DFT results

r²SCAN gives intermetallic TiCu2Al(10-10) [P63/mmc] (7.1 Å thin film) an E_surf of 2.38 J/m^2.